Computed values

- Y4HfRu (P4/mmm): DFT-HSE06 density of states within about 0.2 eV of the Fermi energy 0.828 states/eV per atom
- FrCsAt2 (P4/mmm): r2SCAN+rVV10+SOC formation enthalpy -1.48 eV/atom
- FePb2 (I4/mcm): PET-OMat-S (machine-learned potential) formation enthalpy 0.31 eV/atom
- TiCrNiAl (F-43m), -2.4% uniaxial strain along [001]: DFT-HSE06 (remark: without LO-TO splitting) highest Γ-point phonon frequency 326 1/cm
- Cu2SnS3 (Imm2), at 12 GPa: PET-OMAD-S (machine-learned potential) lowest q = 0 optical phonon frequency ν_opt (minus sign if imaginary) 32.45 1/cm
- Al3As2Sb (I-4m2), at 6 GPa: PET-OMAD-S (machine-learned potential) atomic volume 22.9 Å^3/atom
- In2AlP2Sb (P3m1): PBEsol+D3(BJ) density of states within about 0.2 eV of the Fermi energy 0.063 states/eV per atom
- Pt3Al (I4/mcm): LDA+SOC atomic volume 14.3 Å^3/atom